First-principles data

RPBE//r²SCAN+rVV10 run on (110) face of Mo carrying half a monolayer of O adatoms in threefold hollows with 2×1 periodicity, following adsorptive uptake of 7.2 Cl per nm², removal of one surface atom as MoO2Cl2(g), 1.12 nm^2 surface supercell (remark: not checked against measurements; a rebuilt layer, which a real surface needn't reach; an upper bound) finished: removal energy of the most easily removed site found, with surface species providing any ligands = -0.42 eV
HSE06//r²SCAN+rVV10 run on Si(111) terminated with 1 ML H (one per top Si atom) and loaded with 3.5 HF/nm², removal of one surface atom as SiF2(g), 1.15 nm^2 surface supercell (remark: not checked against measurements; a rebuilt layer, which a real surface needn't reach; an upper bound) finished: removal energy of the most easily removed site found, with surface species providing any ligands = 2.07 eV